| Compound | Symmetry | Functional | Volume [Å³ per atom] |
|---|---|---|---|
| C14H19NO3 | #9 | r2SCAN+rVV10 | 8 |
| AgCuF3 | P4/mbm | r²SCAN | 12 |
| Tl4Nd3BiS8 (thallium neodymium bismuth sulfide) | #166 | r2SCAN+rVV10 | 27 |
| intermetallic NbRuRhIr | #47 | r²SCAN | 15 |
| La2Ni2Ag | Cmmm | r²SCAN | 22 |
| HoFeTeO6 | #163 | r2SCAN+U | 12 |
| intermetallic LaZn3Ga4 | #123 | r²SCAN | 19 |
| intermetallic V4WRu | #65 | r²SCAN | 14 |
| Sr3NbAs4 | Pnma | r2SCAN+rVV10 | 28 |
| Y2CoGe4 | Amm2 | r²SCAN | 19 |
| intermetallic SrYAgSn | #216 | r²SCAN | 28 |
| intermetallic Ni5Zn | #59 | r²SCAN | 11 |